SiO2/4H-SiC(11-20), Si atom (bonded to 2 O at 1.65 to 1.68 Å, 1 C at 1.88 Å and 1 Si at 2.37 Å; 1.5 Å from the defect's centre; 0.7 Å into the amorphous SiO2 from the interface) at an O vacancy (charge -2; 2.0 Å into the amorphous SiO2 from the interface) in a stack; r²SCAN ΔSCF on HSE06 geometries (remark: atoms' shifts narrowly missed their lab check; one small model of the interface; its carriers may lie in a trap of the stack's own; the defect has rebonded away from its first site; the frozen core made Si's shifts 12% too large in test molecules; includes this model's interface dipole); ΔE_B(Si 2p) relative to the mean E_B inside the 4H-SiC without the defect: -0.11 eV
SiO2/Si(001), Si atom (bonded to 4 O at 1.60 to 1.63 Å; bonded to the added O; 3.1 Å into the amorphous SiO2 from the interface) at a Si dangling bond (backed by three O) with added OH (charge 0; 2.6 Å into the amorphous SiO2 from the interface) in a stack; PBEsol ΔSCF on HSE06 geometries (remark: atoms' shifts narrowly missed their lab check; one small model of the interface; the frozen core made Si's shifts 12% too large in test molecules); defect-induced shift in the Si 2p binding energy of the same atom: 0.48 eV; initial-state part of the defect-induced Si 2p BE shift (same atom, with vs. without the defect): 0.41 eV; final-state term of ΔE_B(Si 2p) relative to the same atom in the defect-free model: 0.07 eV